Computed values

Crystal & Space group & Case & Functional & Result \\
\hline
Cr$_2$Ta$_2$C$_3$ & #12 & - & DFT (PBEsol) & Debye temperature Θ$_D$ from the average sound velocity 589.8 K \\
Ga$_7$AlAs$_8$ & #35 & - & r2SCAN meta-GGA & lattice parameter along the a axis 8.014 Å; cell parameter along the b axis 16.04 Å; lattice parameter c 5.666 Å \\
Sr$_3$CaPd$_4$Ag$_4$ & #25 & - & DFT (PBEsol) & V/N 20.6 Å3/atom \\
rhombohedral perovskite BaCeO$_3$(11$\bar{2}$0) surface & - & 6.2 Å slab & r2SCAN meta-GGA & specific surface energy 0.85 J/m2 \\
Fe$_2$Rh$_6$B(111) surface & #225 & 17.9 Å slab & PET-OMat-S (machine-learned potential) & specific surface energy 1.95 J/m2 \\
In$_2$Ga$_2$AlN$_5$ & #119 & neutral antisite Ga on the In sublattice (Ga$_{In}$), 50 atoms per supercell & r2SCAN meta-GGA & average outward breathing displacement of the defect's nearest neighbours -0.160 Å; maximum host-atom displacement 0.163 Å \\
Ca$_5$Ag & #123 & - & r²SCAN+SOC & DOS within ~0.2 eV of E$_F$ 1.020 states/eV per atom \\
Pd$_7$Sn & #225 & - & OFR2 & DOS within ~0.4 eV of E$_F$ 1.106 states/eV per atom \\